DFT results

| Compound | Symmetry | Case | Functional | Substitution energy [eV] |
|---|---|---|---|---|
| ZrCo2Si2 | I4/mmm | Pd incorporated on the Co sublattice, 1 out of 10 | DFT-HSE06 | -0.17 |
| ordered Mg0.5Zn0.5S0.625Te0.375 | P3m1 | As incorporated on the Te sublattice (site 3 of 3), 1 out of 9 | r2SCAN+D4 | 1.15 |